| compound | case | functional | remark | result |
|---|---|---|---|---|
| interstitial O in amorphous InGaZnO4 (cooling rate of 3 × 10¹² K/s) | E_F = E_CBM, μ = ½E(O2) | DFT-r2SCAN | a learned potential made the glass; not checked against measurements, and a related check on crystals missed | site-to-site standard deviation of the formation energy in charge state -2 0.32 eV |
| an O vacancy in amorphous Ga-Sn oxide (Ga:Sn = 1:1) | Fermi level at the conduction band minimum, against ½O2 | DD-PBE0 | a learned potential made the glass; not checked against measurements | site-to-site standard deviation of the formation energy in charge state +2 0.88 eV |
| interstitial F in amorphous Ga-Zn oxide (Ga:Zn = 2:1) | Fermi level at the conduction band minimum, against ½F2 | DD-PBE0 | a learned potential made the glass; not checked against measurements | site-to-site standard deviation of the formation energy in charge state -1 0.34 eV |